Hf₂ZrS₆ [R3̄], 2D sheet, 2 layers by HSE06@PBE => electron affinity 4.85 eV
AlN, film, in (001) orientation,, about 8 Å thick, with In for the outermost Al by r2SCAN => electron affinity 1.47 eV